r2SCAN meta-GGA run on PaSc3Ir4Sb4 (space group P-43m) finished: elastic shear modulus = 56 GPa, Young's modulus E = 147 GPa
r2SCANh run on TiSnSi2Se6 (space group R3) finished: theoretical direct gap Eg^dir = 1.34 eV, theoretical band gap including spin-orbit coupling = 1.26 eV, mass per unit volume = 4.46 g cm⁻³, E_hull (compound itself excluded from the hull) = 47 meV/atom
r2SCAN+rVV10 run on CuGaGeP3 (space group P4/nmm) finished: formation energy per atom = 0.05 eV/atom
r2SCAN meta-GGA run on Co2AlGe (space group P-6m2), (10-11) facet finished: surface energy γ = 1.43 J/m²
r2SCAN meta-GGA run on MgMnNi2 (space group Fm-3m) finished: formation energy per atom = -0.20 eV/atom
r2SCAN+rVV10 run on AsF (space group P1) finished: atomic volume = 19.1 A^3/atom
HSE06 hybrid DFT run on LaTcO2N (space group Pnma) finished: atomic volume = 12.4 A^3/atom
r2SCAN meta-GGA run on RuO2 (space group P42/mnm) finished: mass per unit volume = 7.03 g cm⁻³, E_hull (compound itself excluded from the hull) = -208 meV/atom, atomisation energy per atom = 5.19 eV/atom, DOS at EF = 0.38 per eV per atom; vs experiment: density 7.05 g/cm³ (tetragonal, 298 K), cohesive energy 5.02 eV per atom (heats of formation)
r2SCAN meta-GGA run on YFeRu (space group Imma) finished: formation energy per atom = -0.21 eV/atom
r2SCAN meta-GGA run on Hf2Fe9Ge4Si2 (space group R-3m) finished: largest site-resolved magnetic moment = 2.63 μ_B, magnetisation μ0M = 0.44 T, unsigned degree of spin polarisation at EF = 18 %, magnetic energy difference ΔE = E_other − EFM (lowest-energy other order) = -53 meV per magnetic atom
r2SCAN meta-GGA run on LiAlO2 (space group I-42d) finished: elastic shear modulus = 60 GPa, Young's modulus E = 150 GPa
r2SCAN+rVV10 run on LiGeTe2 (space group P-1), (012) surface (remark: perhaps lowered by a distortion) finished: surface energy γ = 0.46 J/m²
r2SCAN meta-GGA run on CuSi2N3 (space group Imm2), (112) surface (remark: may be polar) finished: surface energy γ = 2.29 J/m²
r2SCAN+U run on Ni2MoO6 (space group Pbcn) finished: total magnetic moment per atom = 0.00 μB/atom
r2SCAN meta-GGA run on SrVO3 (space group R-3m) finished: total magnetic moment per atom = 0.00 μB/atom
HSE06 hybrid DFT run on SrCdHf2O6 (space group Cmcm) finished: theoretical energy band gap = 4.71 eV
r2SCAN meta-GGA run on TaNi4CuZn3Ga (space group R3m) finished: atomic volume = 12.4 A^3/atom
r2SCAN meta-GGA run on Ti12Cr12C5 (space group F-43m) finished: formation energy per atom = -0.23 eV/atom
r2SCAN meta-GGA run on TaW2N5 (space group I4mm) finished: formation energy per atom = -0.54 eV/atom
r2SCAN meta-GGA run on WGaSi (space group P6222) finished: formation energy per atom = -0.12 eV/atom
r2SCAN+D4 run on CdC2Br2 (space group R-3m) finished: atomic volume = 22.4 A^3/atom
r2SCAN+U+rVV10 run on CuFeO(OH)F2 (space group P1) finished: elastic shear modulus = 57 GPa, Young's modulus E = 149 GPa
r2SCAN meta-GGA run on NbPdZn2 (space group P4/mmm) finished: atomic volume = 14.9 A^3/atom
r2SCAN meta-GGA run on CaCu5-type YFe5 finished: total magnetic moment per atom = 2.02 μB/atom